Calculations on cinnabar CdTe in P3₁21 with HSE06 hybrid DFT yield a calculated smallest direct gap of 1.037 eV. Experiment gives CdTe (zincblende, F-43m) a band gap of 1.43 eV (298 K).
Calculations on C16Cl8N2 in P-1 with optB86b-vdW yield a reciprocal of the direction-averaged inverse hole effective mass of 5.352 m_e.
With rVV10, we obtain for CuF₂ in Cmce (remark: not the ground state) a magnetic moment per atom of 0.3 Bohr magnetons per atom.
With r2SCAN meta-GGA, we obtain for Al₆CuAgCo₂ in P3m1 (at 12 GPa) a DOS within ~0.2 eV of EF of 0.322 states/eV per atom.